a-InGaZnO4 (cooling rate 3 K/ps), O atom (bonded to 2 Ga and 1 Zn; to 2 In, 1 Ga and 1 Zn without the defect; 1.83 Å from the defect) at an O vacancy holding one H (charge -1; as H on metal; the missing O was bonded to 1 In, 1 Ga and 2 Zn; nearest metals Zn at 1.6 Å, Zn at 1.9 Å, Ga at 2.2 Å, In at 2.6 Å and Ga at 3.0 Å) | HSE06 on r²SCAN geometries (remark: such values missed their lab check; a learned potential made the glass; metals trap two of the electrons, and in HSE06 such forms are almost never as stable as charge +1; the sign means little, as η is near 1) | quadrupole coupling C_Q of ¹⁷O: 3.15 MHz
a-SiO2 (4.1 OH/nm²), TaCl5 adsorbed on a full inhibitor layer of (dimethylamino)trimethylsilane (bound by SiMe3(NMe2) + H* → SiC3H9* + C2H7N; 2.8 per nm²), less one molecule per cell,, 1.45 nm² cell | transition-state theory on r²SCAN+rVV10 (remark: not checked against measurements; one patch of a glass that a learned potential made; the slab has a lower form; with estimated vibrations) | Arrhenius activation energy of molecular desorption (400 °C): 0.84 eV | log10 of the prefactor of molecular desorption in s⁻¹ (400 °C): 17.6 | log10 of the rate constant of molecular desorption in s⁻¹ (250 °C): 9.4 | log10 of the rate constant of molecular desorption in s⁻¹ (400 °C): 11.2 | log10 of the rate constant of molecular desorption in s⁻¹ (550 °C): 12.4